{"compound": "interstitial hydrogen near the GeO2/Ge(110) heterointerface", "system": "5.6 Å inside a-GeO2 from interface 2, O coordination number 1 (q = +1) and 1 (q = -1)", "method": "DFT (r2SCAN)", "remark": "one site in one model; one charge is only metastable; its rebonding leaves an atom further out short of a bond; the H stays a proton, with its electrons on the stack's own atoms; the same calculation in HSE06 missed its lab check", "transition level above valence band of Ge (+1/0) [eV]": 0.50, "transition level above valence band of Ge (+1/-1) [eV]": 0.52, "transition level above valence band of Ge (0/-1) [eV]": 0.54}